Computed values

| compound | system | method | remark | E_seg (best site, relative to the matching site in bulk CuAl2, negative if bound) [eV] |
|---|---|---|---|---|
| Ag_Al substitutional defect at the θ-CuAl2 (211) twin interface | 1.36 solute atoms per nm² | DFT (PBEsol) | not checked against measurements; may include another fault beside the boundary | -0.36 |